| Crystal | Space group | Case | Functional | Remark | Result |
|---|---|---|---|---|---|
| xenotime holmium(III) phosphate | - | (100)-oriented surface, O termination above HoPO<sub>2</sub>, from the bulk band edges | HSE06 | 4f levels left out | VBM depth below vacuum 8.88 eV |
| 6H-rubidium magnesium trifluoride | - | F monovacancy (V<sub>F</sub>), site 6h at 0.52 0.04 0.25, in the growth that favours it most | r2SCAN with HSE06 band edges | further charges may be stable | midgap formation energy -1.31 eV |
| indium monophosphide | - | Ta incorporated on the In sublattice (Ta<sub>In</sub>) | r2SCAN+rVV10 with HSE06 band edges | - | number of unpaired electrons in the +2 charge state 0.00; number of unpaired electrons in the +1 charge state 1; number of unpaired electrons in the 0 charge state 2 |
| Ti2Sn3 | Cmce | (010) surface, ending in Sn over Ti, Sn, Ti, Sn and Sn | r²SCAN | - | surface energy γ 1.15 J m-2 |